A neutral Te antisite on the Mo site (Te_Mo) in MoTaTe₄ (P6̄m2, hexagonal) (24 atoms per supercell, pure elements as reference) was studied in rev-vdW-DF2, where its formation energy equals 3.57 eV. MoSiC₂ (P6₃mc, hexagonal) was studied in r2SCAN meta-GGA, where its atomic volume equals 11.6 A^3/atom.